1. amorphous SiO2 with 4.1 OH per nm², reaction Mo(cht)(CO)3 → Mo(cht)(CO)2* + CO (Mo(cht)(CO)3 = tricarbonyl(cycloheptatriene)molybdenum), 1.45 nm² cell, gas at 10 Pa: transition-state theory on r2SCAN+rVV10 (remark: this method missed its lab check on sticking probabilities; one patch of a glass that a learned potential made; the slab has a lower form) Arrhenius activation energy of the reaction from the adsorbed state at 250 °C 1.80 eV, base-10 logarithm of the Arrhenius A factor for reaction from the adsorbed precursor state in s⁻¹ at 250 °C 14.1, log10 of the first-order rate constant for reaction of the adsorbed species, in s⁻¹, at 250 °C -3.3, log10 of the reverse rate constant in s⁻¹ at 250 °C 10.2, lg of the reactive collision probability at the surface at 250 °C -12.5